We ran r²SCAN with half a core hole on an O atom (of a hydroxyl; neighbours In at 2.13 Å (which has 6 O), In at 2.29 Å (6 O), In at 2.31 Å (5 O); H at 0.989 Å; 0.99 Å from the defect) at interstitial H (charge +1; as a hydroxyl; nearest metals In at 2.3 Å, In at 2.6 Å, In at 2.7 Å, In at 2.7 Å and Ga at 3.0 Å) in amorphous In-Ga mixed oxide with a molar In-to-Ga ratio of 2:1 (convolved with a 1 eV broadening function, energies calibrated on the observed peak of ZnO) (remark: such values missed their lab check; a learned potential made the glass) and found that its location of the 5th of 5 maxima in the O K-edge absorption cross-section is 545.8 eV.
When an O atom (neighbours Ga at 1.95 Å (which has 6 O), In at 2.00 Å (4 O), In at 2.08 Å (5 O)) in amorphous In-Ga mixed oxide with a molar In-to-Ga ratio of 3:1 (defect-free quenched configuration #5, spectral broadening 1 eV, measured ZnO peak used as the energy calibration standard) is calculated with LAK with a full core hole on r²SCAN geometries (remark: such values missed their lab check; a learned potential made the glass), the location of the 5th of 5 maxima in the O K-edge absorption cross-section is 544.2 eV.
When an O atom (neighbours In at 2.11 Å (which has 5 O), In at 2.14 Å (5 O), In at 2.20 Å (5 O); 3.22 Å from the defect) at an O vacancy (charge +2; the missing O was bonded to 3 In; nearest metals In at 2.3 Å, In at 2.5 Å, In at 3.0 Å, In at 3.6 Å and In at 3.7 Å) in amorphous In-Zn mixed oxide with a molar In-to-Zn ratio of 5:1 (convolved with a 1 eV broadening function, energies calibrated on the observed peak of ZnO) is calculated with r²SCAN with half a core hole (remark: such values missed their lab check; a learned potential made the glass; includes a lasting rearrangement of the glass), the location of the 5th of 5 maxima in the O K-edge absorption cross-section is 538.4 eV.
We ran LAK with a full core hole on r²SCAN geometries on an O atom (neighbours Ga at 1.81 Å (which has 3 O), Ga at 1.85 Å (4 O), Zn at 1.92 Å (3 O); 2.54 Å from the defect) at an O vacancy (charge 0; the missing O was bonded to 3 Ga and 1 Zn; nearest metals Ga at 1.6 Å, Ga at 1.7 Å, Ga at 2.1 Å, Zn at 2.4 Å and Ga at 3.1 Å) in amorphous Ga-Zn oxide (Ga:Zn = 1:2) (1 eV broadening, energy scale calibrated to ZnO's measured peak) (remark: such values missed their lab check; a learned potential made the glass) and found that its location of the 5th of 5 maxima in the O K-edge absorption cross-section is 546.0 eV.